First-principles data

N12 predicts that a neutral Fe vacancy (VFe) in iron arsenide Fe₃As (Pm3̄n) (32-site supercell) has an average DOS within approximately ±0.4 eV of the Fermi level of 0.779 states/eV per atom, a spin polarisation in the vicinity of the Fermi level of -37.60 %, a net μ_spin per cell of 53.34 μB and a maximum spin magnetic moment on a single atom of 2.448 μB.
r2SCAN predicts that a (010) slab of magnesium vanadium oxide MgVO₃ (Cmcm) (20.3 Å slab) has an electron affinity χ of 3.76 eV.